## Si(111) with a full layer of H, one on each top Si atom, etch step (*Si)SiH(OH)2 → *SiH + Si(OH)2(g) (Si(OH)2 leaving), 1.15 nm² cell
r2SCAN+rVV10 results
length of the new Si-H bond in the product: 1.50 Å